First-principles data

r2SCAN+D3(BJ)-ATM predicts that NbLiS3 (R3c, No. 161) (-4.5% (0001) biaxial strain) has a mh* (harmonic average over directions) of 0.585 m_e, a strain energy Es of 25.71 meV atom⁻¹ and an average in-plane stress (tensile positive) of -5.021 GPa.
r2SCAN meta-GGA gives ordered NaTa0.5Nb0.5O3 (R-3, No. 148) (remark: doubtful: two programs disagree under PBEsol) a mh* (harmonic average over directions) of 3.571 m_e.
rev-vdW-DF2 predicts that SnGeO3 (C2/m) (-0.75% biaxial strain in the (001) plane) has a mh* (harmonic average over directions) of 0.470 m_e, a strain energy Es of 0.846 meV atom⁻¹ and an average in-plane stress (tensile positive) of -1.139 GPa.
revTPSS predicts that niobium pentoxide (Pbam, No. 55) (ε_[010] = +0.5%, uniaxial) (remark: doubtful) has a mh* (harmonic average over directions) of 3.948 m_e.
rVV10 gives ordered Ge0.25Sn0.75O (P4mm, No. 99) (lattice parameters set to CdSn3O4 values) a mh* (harmonic average over directions) of 1.636 m_e.
GGA-PBEsol predicts that ordered TlGeBr1.5I1.5 (Cm, No. 8) has a mh* (harmonic average over directions) of 0.072 m_e.
PBE+D3(BJ) gives ordered TlAlS0.5Se1.5 (P3m1, No. 156) (ε_[1-100] = -1.6%, uniaxial) (remark: doubtful) a mh* (harmonic average over directions) of 0.407 m_e.
GGA-PBE gives LaBiAl2O6 (P-3m1) a mh* (harmonic average over directions) of 1.991 m_e.
GGA-PBE gives ordered Mg0.25Cd0.5Zn0.25S (P3m1, No. 156) a mh* (harmonic average over directions) of 0.472 m_e.
PBE+D3 gives GaB3SbN3 (R3m) (remark: doubtful) a mh* (harmonic average over directions) of 1.560 m_e.
rev-vdW-DF2 predicts that AlB2N3 (Fmm2, No. 42) (remark: doubtful) has a mh* (harmonic average over directions) of 1.003 m_e.
PBE+D3(BJ) gives AlB3N4 (Imm2, No. 44) (under an applied pressure of 0.5 GPa) (remark: doubtful) a mh* (harmonic average over directions) of 1.125 m_e.